[r2SCAN+rVV10] one Ta atom on free-standing pristine monolayer 1T-HfS2 (remark: not checked against measurements; may not be converged): barrier to pass through the sheet from where it lands = 2.78 eV
[RPBE on rescaled r2SCAN geometries] Ir (Fm-3m), Al_Ir-N_i pair, supercell of 108 sites, d_pair = 1.79 Å, no host neighbors in common, CN(N–Ir) = 3 (remark: not checked against measurements; the interaction reaches far, so further shells and periodic images may matter): binding energy (positive if they attract) = 0.468 eV
[HSE06 ΔSCF on r2SCAN+rVV10 geometries] hydroxylated bixbyite Y2O3(111), with 3.1 bridging OH per nm², Si atom (in C3H9Si; bonded to 3 C, and to O of the surface) of the adsorbed product of the step O-H* + SiMe3(NMe2) → O-SiMe3* + HNMe2, coverage 0.52 per nm² (remark: not checked against measurements; the product may have lower forms): core-level Si 2p3/2 binding-energy shift (relative to Si bonded to N and 3 C in gaseous SiMe3(NMe2)) = -0.95 eV
[DFT-HSE06] bixbyite In2O3, Co(In), charge-state-specific ground-state geometry (remark: the supercell may bias an open shell's anisotropy; not checked against measurements): slope of the formation energy with tensile biaxial strain in the (001) plane (charge -1, Fermi level at the valence band top, minimum over orientations) = 34 meV/%, slope of the formation energy with tensile biaxial strain in the (001) plane (charge -1, Fermi level at the valence band top, maximum over orientations) = 37 meV/%, slope of the formation energy with tensile strain under uniaxial stress along [110] (charge -1, Fermi level at the valence band top, minimum over orientations) = 12 meV/%, slope of the formation energy with tensile strain under uniaxial stress along [110] (charge -1, Fermi level at the valence band top, maximum over orientations) = 14 meV/%
[DFT-HSE06] 4H-SiC, v(C)-Cl(C) pair, 4H polytype, charge +2, spin 1/2, on the quasi-cubic site of C and the quasi-cubic site of C, about C1 symmetry, nucleus: Si with 3 C at 1.87 to 1.90 Å and 1 Si at 2.65 Å, with the most spin (remark: the isotropic part lacks core polarization): isotropic ²⁹Si hyperfine coupling a = -247 MHz, axial ²⁹Si hyperfine coupling b (A∥ = a + 2b) = -32.5 MHz
[HSE06-D3(BJ)//r2SCAN+rVV10 with a CCSD(T) cluster correction] OH-terminated α-cristobalite SiO2(101) with 4.9 OH nm⁻² as single silanols, reaction O-SiH2I* + NH2 → O-SiHI* + NH3 (hydrogen abstraction by a radical; following O-H* + SiH2I2 → O-SiH2I* + HI; the grafted Si is bonded to one O of the surface), cell area 1.63 nm² (remark: not checked against measurements): reaction energy (from the separated reactants to the separated products) = -0.82 eV, reaction energy (from the separated reactants to the adsorbed products, before desorption) = -1.47 eV, desorption energy of the gaseous product = 0.64 eV
[DFT-PBEsol] scandium-doped Hf0.5Zr0.5O2 in the polar Pca2_1 phase, Sc on 12.5% of cation sites with compensating V_O on 3.12% of O sites, (001) film, -2% biaxial strain, Hf14Zr14Sc4O62 SQS cell, single domain, axis 1 = long axis, axis 3 ∥ P (fluorite reference) (remark: not checked against measurements; the polar phase is strongly distorted): elastic constant C11 = 370 GPa, elastic constant C22 = 414 GPa, elastic constant C33 = 425 GPa, elastic constant C23 = 157 GPa, elastic constant C13 = 115 GPa, elastic constant C12 = 186 GPa
[DFT-HSE06] polar orthorhombic (Pca21) Hf0.5Zr0.5O2 with Gd on 3.12% of the cation sites and Ta on 3.12% of the cation sites, no applied stress, one SQS realization with cell contents Hf15Zr15GdTaO64 (remark: not checked against measurements): mean optical permittivity = 4.56